Calculated properties

We ran DD-RSH-CAM on vanadium replacing Y in trigonal yttrium oxyfluoride (remark: this method missed its lab check) and found that its highest stable charge is 2 e.

When water-induced Ti–O bond scission in aqueous Ti(OH)3-OTi(OH)3 (a molecular model of TiO2) (1 further explicit water, in pure water, hydrolysis) is calculated with ωB97M-V/SMD//B3LYP-D4 (remark: this method missed its lab check; the change with temperature is unreliable; the metal has fewer neighbors than in many solids, so may react far more easily than its film; the metal may hold too few waters; ωB97M-V's barriers on metals are below measured ones; forms with a further bridge, which can be much lower, were left out), the Gibbs energy barrier at 80 °C (largest rise from the reactants or any minimum reached first) is 53.0 kJ/mol, the log10 of the Eyring rate per bond in s⁻¹ (80 °C, in pure water) is 5.0, the Gibbs energy barrier at 160 °C (largest rise from the reactants or any minimum reached first) is 66.4 kJ/mol and the log10 of the Eyring rate per bond in s⁻¹ (160 °C, in pure water) is 4.9.